Computed values

a-Ti0.50Si0.50/Si contact sample #8 with Si-site As in the film (site #13, neighbors 6 × Ti, 1 × Si) was studied in a tunnelling model on r2SCAN (VASP, relaxed), where its log10 of the contact resistivity in Ω cm² equals -9.16. S at void site 1 (neighbors: 1 Ti, 3 Ge, 3 Si) in the film of an a-Ti0.50(Si,Ge)0.50/Si0.5Ge0.5 contact (wide sample 3) was studied in a tunnelling model on HSE06 + spin-orbit coupling, where its log10 of the contact resistivity in Ω cm² equals -8.89. Within a tunnelling model on r2SCAN (VASP, relaxed), the B-for-Si substitution in layer 1 of a-Co0.50Si0.50/Si interface sample 4 (site 3, NN: 3 Co + 2 Si) is found to have a log10 of the contact resistivity in Ω cm² of -9.19. Within a tunnelling model on r2SCAN (VASP, relaxed), the phosphorus impurity occupying silicon site 1 in plane 5, surrounded by 4 Si, at an amorphous Ti0.33Si0.67 contact on silicon (sample 1) is found to have a log10 of the contact resistivity in Ω cm² of -9.55. the B-for-Ge substitution at plane 2, site 3 (2 Ge + 2 Si coordination) in a-Ti0.62(Si,Ge)0.38-on-Si0.5Ge0.5 contact sample 1 was studied in a tunnelling model on HSE06 + spin-orbit coupling, where its log10 of the contact resistivity in Ω cm² equals -9.20. P for Si in plane 5 (site 3, with 4 Si as neighbours) at a contact of amorphous Co0.50Si0.50 on Si, sample 2 was studied in a tunnelling model on r2SCAN (VASP, relaxed), where its log10 of the contact resistivity in Ω cm² equals -9.50. the C-for-Si substitution in layer 2 of a-Ti0.62Si0.38/Si interface sample 1 (site 3, NN: 1 Ti + 4 Si) was studied in a tunnelling model on r2SCAN (VASP, relaxed), where its log10 of the contact resistivity in Ω cm² equals -9.07. Within a tunnelling model on HSE06 (VASP, unrelaxed), the C-doped a-Ti0.50(Si,Ge)0.50/Si0.5Ge0.5 contact (wide-cell sample 9, dopant on Ge site 5 in plane 2, with 3 Ge and 1 Si neighbors) is found to have a log10 of the contact resistivity in Ω cm² of -8.50.